[r2SCAN on HSE06 geometries] gallium mononitride (GaN), nearest-neighbor V(Ga)–B(Ga) pair, charge -2, spin 1/2, about C1 symmetry, nucleus: Ga with 4 N at 1.93 to 2.00 Å, 2.0 Å from the atom with the most spin (remark: the sign means little, as η is near 1): CQ(⁶⁹Ga) = -16.3 MHz